Computed values

GGA-PBE gives ordered Cs0.25K0.75Cl [R-3m] (-2.4% axial strain in the [11-20] direction) a calculated smallest direct gap of 4.930 eV.

In the lab, ZnSe0.5Te0.5 (alloy, F-43m) shows a band gap of 2.12 eV. HSE predicts that ordered ZnSe0.5Te0.5 [R3m] has a calculated smallest direct gap of 1.567 eV.

HSE predicts that HfZr2TiO8 [Pmm2] has a calculated smallest direct gap of 4.452 eV.

GGA-PBEsol gives Pb2ZrHfO6 [Fm-3m] a calculated smallest direct gap of 2.358 eV.

HSE06@PBE predicts that B4N3P [R-3m] has a calculated smallest direct gap of 3.947 eV.

revPBE gives SnSrTi2O6 [Fm-3m] a calculated smallest direct gap of 1.571 eV.

HSE06@PBE gives ordered Ge0.5Si0.5O2 [P21/c] a calculated smallest direct gap of 4.963 eV.

GLLB-SC gives Pb2OS [P-4m2] a calculated smallest direct gap of 1.252 eV.